DFT results

PBEsol run on Ba2Ni3O5 (Cmmm) finished: density = 6.237 g/cm³, mean NN distance = 2.029 Å, unit-cell parameter a = 3.776 Å, lattice constant b = 19.11 Å, c-axis length = 3.915 Å, mean bond length between the Ni site and its 4 nearest neighbours = 1.879 Å
r2SCAN run on TiBi2Sb (Cmc21) finished: DOS near EF (about ±0.2 eV) = 0.496 states/eV per atom, G_VRH = 35.26 GPa, E_Hill = 89.81 GPa, Poisson's ratio from the Hill-averaged bulk and shear moduli = 0.273, longitudinal wave velocity of the polycrystalline aggregate = 3.432 km s⁻¹, speed of sound (shear waves, polycrystal) = 1.917 km s⁻¹